| Crystal | Case | Theory | Remark | Zero-point correction to the activation barrier (from the adsorbed state) [eV] | Zero-point correction to the transition-state energy (relative to the separated reactants) [eV] | Zero-point correction to the reaction energy (from the separated reactants to the separated products) [eV] |
|---|---|---|---|---|---|---|
| α-cristobalite SiO₂(101) surface with 4.9 single silanol groups/nm² | reaction Al-O-H* + Sn(NMe2)4 → Al-O-Sn(NMe2)3* + HNMe2 (next cycle's ligand exchange; following O-H* + AlMe3 → O-AlMe2* + CH4 and then O-AlMe2* + H2O → O-AlMe(OH)* + CH4 and then O-AlMe(OH)* + H2O → O-Al(OH)2* + CH4; the grafted Al is bonded to one O and one OH of the surface), cell area 1.63 nm² | r²SCAN+rVV10 | the starting surface has a lower form | -0.09 | -0.05 | 0.03 |